First-principles data

crystal & space group & case & functional & remark & result & measured \\
\hline
orthorhombic LaY2RhPd2Al3 & Amm2, no. 38 & - & LDA & - & near-Fermi-level density of states (DOS, window half-width ≈ 0.2 eV) 0.663 states/eV per atom & - \\
monoclinic CoPd2 & C2/m, no. 12 & FM state & PBEsol+SOC & - & near-Fermi-level density of states (DOS, window half-width ≈ 0.2 eV) 1.022 states/eV per atom; highest spin moment of any atom 2.002 μ_B; max. abs. orbital moment on a single atom 0.078 μ_B & - \\
tetragonal Pt5ZnSi & P4/mmm, no. 123 & - & r2SCAN+SOC & - & V/N 15.1 Å3/atom & - \\
tetragonal AgGaSe2 & P42/m, no. 84 & - & HSE06 & - & volumetric mass density 3.999 g/cc; average nearest-neighbour interatomic distance 2.451 Å; lattice parameter a 6.642 Å; unit-cell edge length c 6.316 Å; average distance from the Ag site to its 2 nearest neighbors 2.499 Å & AgGaSe2 (chalcopyrite, I-42d): density = 5.84 g/cm³ (X-ray) \\
PtAgSn6 & R-3 & - & r2SCAN & - & volumetric mass density 8.363 g/cc; average nearest-neighbour interatomic distance 2.695 Å; lattice parameter a 6.622 Å; unit-cell edge length c 15.92 Å; average distance from the Pt site to its 6 nearest neighbors 2.673 Å & - \\
monoclinic InGaAl8As4P6 & Pm, no. 6 & - & PBEsol & - & V/N 21.8 Å3/atom & - \\
tetragonal FePt6Pd & I4/mmm, no. 139 & - & PBEsol & - & volumetric mass density 18.96 g/cc; average nearest-neighbour interatomic distance 2.742 Å; lattice parameter a 5.488 Å; unit-cell edge length c 7.749 Å; average distance from the Pd site to its 12 nearest neighbors 2.743 Å & - \\
monoclinic C5H4N2O2 & P21/m, no. 11 & -1% [010] uniaxial strain & optB88-vdW & doubtful & electron band mass 3.26 m0 & - \\
monoclinic C6H4BCl3N2Se & C2/m, no. 12 & under 6 GPa & rVV10 & without LO-TO splitting & highest optical phonon frequency at Γ 3218 cm-1 & - \\
monoclinic C10H10F4N2Zn & P21/c, no. 14 & - & HSE06+D3(BJ) & - & theoretical electronic band gap 3.79 eV & - \\
trigonal Ca2ZnO3 & P-3m1, no. 164 & - & r2SCAN & - & V/N 12.4 Å3/atom & - \\
Sr2Ti2Sb2OF2 & I4/mmm & - & LDA & - & near-Fermi-level density of states (DOS, window half-width ≈ 0.2 eV) 0.412 states/eV per atom & - \\